DFT results

PW91 predicts that the (010) GeSeSn2Te2 surface (P2_1/m) (8.7 Å slab) has an electron affinity (EA) of 3.84 eV. PBEsol predicts that the (11-20) Al2CTe surface (R3m) (11.0 Å slab) has an electron affinity (EA) of 4.07 eV. PBEsol predicts that the (110) surface of NaH (Fm-3m) (11.9 Å film) has an electron affinity (EA) of 1.33 eV. PBE predicts that the (11-20) surface of MgCdZnTe3 (P3m1) (9.1 Å film) has an electron affinity (EA) of 3.67 eV.